Calculated properties

At the HSE06 level, a defect pair of Hf substituting for Al and Hf substituting for Al (HfAl–HfAl) in wurtzite AlN in No. 186 (charge 0, spin 1, about Cs symmetry, nucleus: Al with 4 N at 1.84 to 1.90 Å, 3.19 Å from the atom with the most spin, mean of 2 alike) (remark: the ground state is unsure) shows a quadrupole coupling constant CQ(²⁷Al) of 2.86 MHz, a quadrupolar asymmetry parameter ηQ of 0.61, an integrated spin magnetization in the atom's Voronoi volume of 0.012 electrons, an atomic s spin population ρs (PAW sphere) of 0.005 electrons, a net p-electron spin within the atom's projector augmented-wave sphere of 0.005 electrons and an atomic d spin population ρd (PAW sphere) of 0.001 electrons.
At the DD-PBE0 on HSE06 geometries level, a defect pair of Mg substituting for Al and C substituting for Al (MgAl–CAl) in α-Al2O3 (charge -1, spin 1/2, about C1 symmetry, nucleus: Al with 6 O at 1.83 to 2.08 Å, 3.14 Å from the atom with the most spin) shows a quadrupole coupling constant CQ(²⁷Al) of 4.53 MHz and an integrated spin magnetization in the atom's Voronoi volume of 0.006 electrons.
At the HSE06 level, a defect pair of Li substituting for Zn and Al substituting for Zn (LiZn–AlZn) in InGaZnO4 in No. 10 (Ga and Zn ordered in rows, charge +1, spin 1/2, about C1 symmetry, nucleus: Al with 5 O at 1.80 to 2.09 Å, part of the defect, 4.14 Å from the atom with the most spin) shows a quadrupole coupling constant CQ(²⁷Al) of 4.38 MHz, a quadrupolar asymmetry parameter ηQ of 0.35 and an integrated spin magnetization in the atom's Voronoi volume of 0.000 electrons.
According to PBEsol on HSE06 geometries, a defect pair of Al substituting for Si and Al substituting for Si (AlSi–AlSi) in Si2N2O in No. 36 (charge -1, spin 1/2, about C1 symmetry, nucleus: Al with 1 O at 1.70 Å and 3 N at 1.81 to 1.87 Å, part of the defect, 1.87 Å from the atom with the most spin) has a quadrupole coupling constant CQ(²⁷Al) of 5.44 MHz and an integrated spin magnetization in the atom's Voronoi volume of -0.002 electrons.
At the HSE06 level, Al on Zr's site next to W on Hf's site in HfZrO4 in Pc (polar orthorhombic phase, Hf and Zr in alternate (001) planes, charge -3, spin 1, about C1 symmetry, nucleus: Al with 6 O at 1.83 to 2.09 Å, part of the defect, 3.66 Å from the atom with the most spin) shows a quadrupole coupling constant CQ(²⁷Al) of -6.55 MHz, a quadrupolar asymmetry parameter ηQ of 0.39, an integrated spin magnetization in the atom's Voronoi volume of 0.007 electrons, an atomic s spin population ρs (PAW sphere) of 0.003 electrons, a net p-electron spin within the atom's projector augmented-wave sphere of 0.003 electrons and an atomic d spin population ρd (PAW sphere) of 0.001 electrons.
According to r2SCAN on HSE06 geometries, a defect pair of Sb substituting for Sn and Al substituting for Sn (SbSn–AlSn) in rutile SnO2 (charge +1, spin 1/2, about C1 symmetry, nucleus: Al with 6 O at 1.85 to 2.12 Å, part of the defect, 2.12 Å from the atom with the most spin) has a quadrupole coupling constant CQ(²⁷Al) of -3.17 MHz and an integrated spin magnetization in the atom's Voronoi volume of -0.008 electrons.